[HSE06] In vacancy near the Al2O3/As-terminated In0.5Ga0.5As(001) interface, 5.4 Å into In0.5Ga0.5As from interface 2, lower As-terminated (001) In0.5Ga0.5As against Al2O3, site bonded to 4 As (remark: one site in one model; the defect moves or rebonds away from this site; this method missed its lab check): +3/+1 CTL relative to the In0.5Ga0.5As VBM = 0.00 eV, (+3/+1) charge transition level below the CBM of In0.5Ga0.5As = 0.52 eV, +3/+1 CTL referenced to the VBM of amorphous Al2O3 = 3.58 eV, (+3/+1) charge transition level below the CBM of amorphous Al2O3 = 1.86 eV, +1/-1 CTL relative to the In0.5Ga0.5As VBM = 0.29 eV, (+1/-1) charge transition level below the CBM of In0.5Ga0.5As = 0.23 eV